An O atom (bonded to 2 Ga and 1 Zn; 1.77 Å from the defect) at interstitial H (charge -1; as a hydroxyl; nearest metals Ga at 2.5 Å, Ga at 2.7 Å, In at 2.8 Å, Ga at 3.2 Å and Zn at 3.2 Å) in InGaZnO4 in the amorphous phase was studied in r²SCAN (remark: not checked against measurements; a learned potential made the glass; it may ionize in a larger cell; metals trap two of the electrons, and in HSE06 such forms are almost never as stable as charge +1; includes a lasting rearrangement of the glass; without the cell's charged background, about 0.2 eV higher per unit of positive charge; with the core hole its sign may differ), where its initial-state O 1s binding-energy shift (relative to its element's mean in the defect-free film) equals 0.75 eV and its initial-state O 1s binding-energy shift (relative to the same atom without the defect) equals 0.45 eV.